{"formula": "amorphous Si₃N₄ with 4.3 NH₂ and 4.3 NH per 100 Å² of surface", "case": "reaction NH2* + triazole → C2H2N3* + NH3 (triazole = 1,2,4-triazole), supercell area 1.16 nm², p_gas = 10 Pa", "xc": "transition-state theory on HSE06-D3(BJ)//r2SCAN+rVV10", "remark": "not checked against measurements; its edge-sharing tetrahedra may be unusually reactive; one patch of a glass that a learned potential made; the slab has a lower form", "Arrhenius activation energy for product desorption into the gas phase at 250 °C [eV]": 0.34, "lg(k_des/s⁻¹) for gaseous product desorption, T = 250 °C": 11.5}
{"formula": "methylated a-SiO₂ slab modeling SiOCH, bearing 2.8 Si-CH₃ groups and 1.4 OH groups per nm²", "case": "reaction [C4H12NSi]* + Ru(tmm)(CO)3 → [C4H12NSi]Ru(tmm)(CO)2* + CO (Ru(tmm)(CO)3 = tricarbonyl(trimethylenemethane)ruthenium) at a full inhibitor layer of bis(dimethylamino)dimethylsilane (bound by SiMe2(NMe2)2 + H* → SiC4H12N* + C2H7N; 0.7 per nm²), supercell area 1.45 nm², p_gas = 10 Pa", "xc": "transition-state theory on r2SCAN+rVV10", "remark": "not checked against measurements; one patch of a glass that a learned potential made; the slab may have a lower form; with estimated vibrations", "Arrhenius activation energy for product desorption into the gas phase at 250 °C [eV]": 0.15, "log10(A_des / s⁻¹) for the gaseous product at 250 °C": 14.0, "lg(k_des/s⁻¹) for gaseous product desorption, T = 250 °C": 12.6}